Computed values

Calculations on Ge on Si's site next to interstitial C in diamond cubic Si (Fd-3m) (charge +1, spin 1/2, about Cs symmetry, nucleus: Si with 1 C at 1.77 Å and 2 Si at 2.29 Å, 1.77 Å from the atom with the most spin) with HSE06 (remark: sensitive to the k-mesh; rough, as it's sensitive to the k-mesh; the isotropic part lacks core polarization) yield a Fermi-contact hyperfine coupling a for silicon-29 of 40.1 MHz and a ²⁹Si anisotropic hyperfine parameter b (with A∥ = a + 2b) of 0.23 MHz.